Q: What does r2SCAN meta-GGA give for Cs<sub>5</sub>NaH<sub>4</sub>F<sub>2</sub> in No. 65 (remark: doubtful: the cell and its end members may not have kept one structure)?
A: The alloy formation enthalpy from the I4/mmm parent compounds Cs<sub>3</sub>H<sub>2</sub>F and Na<sub>3</sub>H<sub>2</sub>F is 57.33 meV atom⁻¹.